Computed values

We ran r2SCAN+rVV10 on wurtzite-structure GaN with 25% of its cation sites occupied by Sc ((0001) layer biaxially strained by -1%, one Ga36Sc12N48 quasirandom cell, no configurational averaging) and found that its average Bader charge of Ga is 1.65 e, its average Bader charge of Sc is 1.89 e and its average Bader charge of N is -1.71 e.
We ran DFT-HSE06 on V on C's site in 4H-SiC (P63mc) (4H polytype, quasi-cubic (k) C site, charge +3, V relaxed off the site, like an interstitial beside a vacancy) (remark: from a small supercell, whose images affect the defect strongly) and found that its on-site IFC of V (softest axis) is 25.4 eV/Å², its middle eigenvalue of the on-site force-constant matrix of V is 31.5 eV/Å² and its largest eigenvalue of the on-site force-constant matrix of V is 31.5 eV/Å².
When the gas-phase reaction HCl + SiH(OSiH3)3 → H2 + SiCl(OSiH3)3 (second reactant: a molecular model of a hydride; surface modeled: silica) is calculated with ωB97X-D3(BJ), the activation entropy at 298 K and 1 bar relative to the separated reactants on the singlet surface is -153.2 J/(mol K) and the zero-point energy of the singlet transition state relative to the separated reactants is 5.4 kJ/mol.
When the reaction Ti(N(CH3)2)2Cl2(g) + 3 SiH2I2(g) → TiSi2(s) + 2 CH3NCH2(g) + SiCl2(g) + 4 H2(g) + 6 I(g) is calculated with ωB97M(2) with measured sublimation enthalpies and rev-vdW-DF2's formation energy of the solid (remark: the same calculation in ωB97M-V missed its lab check), the ΔrH(298 K) is 14.03 eV.
We ran HSE06//r2SCAN+rVV10 on the surface obtained from bare rutile TiO2(110) by removing 5.2 O per nm² and incorporating 2 F for every O lost (simulation cell with a 1.15 nm² cross-section parallel to the surface) (remark: sensitive to the slab's thickness) and found that its change in the vacuum level from the unmodified surface, with potentials aligned deep in the slab is 1.88 eV.
When the gas-phase reaction BCl3(PH3) → BCl3 + PH3 is calculated with ωB97M-V//PBE0-D3(BJ) (remark: this method missed its lab check), the enthalpy of bond dissociation at 298 K is 19.5 kJ/mol, the G(products) − G(reactants) at 298 K and 1 bar is -24 kJ/mol, the G(products) − G(reactants) at 500 K and 1 bar is -54 kJ/mol and the G(products) − G(reactants) at 700 K and 1 bar is -82 kJ/mol.
When interstitial H near the Ge(001)/GeO2 interface (2.4 Å from interface 1 in a-GeO2, bonded to 1 O for q = +1 and to 1 O for q = -1) is calculated with HISS (remark: one site in one model; shallow levels aren't counted; the H stays a proton, with its electrons on the stack's own atoms; its depth differs with its charge), the stable charge state q for EF = EV (Ge) is 1 e and the stable defect charge at the n-type limit of the Ge gap (EF = E_CBM) is -1 e.
When a surface Sn atom (bonded to 5 O, and to Cl of the adsorbate; 1.3 Å below the adsorbate-free surface's top heavy atom; one of 2 alike) beside the adsorbed product of the step MoO2Cl2 → MoO2Cl* + Cl* on bare SnO2 rutile (110) surface (θ = 0.78 nm⁻²) is calculated with PBEsol ΔSCF on r2SCAN+rVV10 geometries (remark: its lab check passed, but had no case like this; the product may have lower forms), the tin 3d5/2 core-electron binding energy shift (ΔCEBE) from the same level in the substrate is 0.20 eV.
When the reaction Hf(MeCp)2Me(OMe) → C14H19HfO* + H* (by C-H scission; Hf(MeCp)2Me(OMe) = methoxo(methyl)bis(methylcyclopentadienyl)hafnium) at a full inhibitor layer of butanethiol (bound by BuSH → C4H9S* + ½ H2; 5.7 per nm²), less one molecule per cell, on bare Ru(0001) (1.57 nm² cell) is calculated with optB88-vdW//r2SCAN+rVV10 (remark: not checked against measurements), the reaction energy with the products still adsorbed, referenced to the separated reactants is 0.70 eV.
We ran r2SCAN-D4//PBE0-D3(BJ) on the gas-phase reaction SrI2 → SrI + I (remark: not checked against measurements) and found that its enthalpy of bond dissociation at 298 K is 349.3 kJ/mol.
When electron-impact dissociative attachment of SnF(NH2)3 gas forming Sn(NH2)3 and F⁻ is calculated with r2SCAN-D4//ωB97X-D3(BJ) (remark: not checked against measurements), the thermochemical threshold at 0 K is 1.57 eV.
We ran ωB97M(2) with measured sublimation enthalpies on the reaction 3 [MoF5]2(g) → Mo(s) + 5 MoF6(g) (remark: the same calculation in ωB97M-V missed its lab check) and found that its ΔrH(298 K) is 2.49 eV.